Within HSE06, Sc$_3$InO$_6$ (Cm) (in the unit cell of InGa$_3$O$_6$) is found to have a calculated band gap of 5.5 eV.

PuRu3B2 (P6/mmm) was studied in MACE-MPA-0 (machine-learned potential), where its E$_f$ equals -0.4 eV per atom.

Within PBEsol+DMFT, cubic Al$_3$Ti is found to have a largest long-lived d-shell local moment in the paramagnetic state of 0.170 μ_B, a largest instantaneous d-electron local moment of 1.655 μ_B and a quasiparticle mass renormalization of 1.130.

Within HSE06, Rh5Al3 (Cmmm) is found to have an E$_f$ of -1.0 eV per atom.

Within LDA+SOC, AlCoPtMn (F$\bar{4}$3m) is found to have a total magnetic moment per atom of 1.2 Bohr magnetons per atom.

GaIn$_2$TeSe$_2$ (Cm) was studied in PET-OMat-S+D3(BJ) (machine-learned potential), where its volume equals 30 Å³/atom.

Within PBEsol, CuIr$_6$Fe (P4/mmm) (under uniaxial strain of -1.2% in the [110] direction) is found to have a volume of 13 Å³/atom.

Within PBEsol+U+SOC, Sn$_2$Mn$_2$Tm (I4/mmm) is found to have a total magnetic moment per atom of 1.2 Bohr magnetons per atom.

Ga2Al4AsSb5 (P3m1) was studied in PBEsol (remark: doubtful: the gap is so narrow that the bands may be inverted), where its reciprocal of the direction-averaged inverse hole effective mass equals 0.091 mₑ.

Within rev-vdW-DF2, InPS (C2/m) is found to have a Voigt–Reuss–Hill shear modulus of 12.17 GPa, an isotropic Young's modulus in the Voigt–Reuss–Hill (VRH) scheme of 30.68 GPa and a ν (Hill average) of 0.261.

Sn$_2$MgSe$_3$ (Immm) was studied in r2SCAN, where its ρ equals 5.444 g cm⁻³, its nearest-neighbor distance averaged over all atoms equals 2.840 Å, its length of lattice vector a equals 4.104 Å, its b-axis lattice constant equals 5.927 Å, its cell parameter along the c axis equals 12.51 Å and its avg. NN distance at the Mg site (6 neighbors) equals 2.831 Å.

InTlKF$_7$ (Imma) (0% unlike-species pairs, Imm2 ordering) was studied in B1WC, where its calculated band gap equals 4.4 eV.